DFT results

crystal & symmetry & case & theory & remark & avg. transverse strain ε_T [%] \\
\hline
α-quartz SiO2 & P3121 & +2.4% uniaxial strain along [0001] & DFT (PBEsol) & doubtful & -0.060 \\
BaAlGeH & P3m1, No. 156 & uniaxial strain ε = +1.6% along [0001] & DFT (PBEsol) & - & -0.235 \\
Al2PSb & P-4m2, No. 115 & uniaxial strain ε = -1.2% along [110] & DFT (PBEsol) & - & 0.413 \\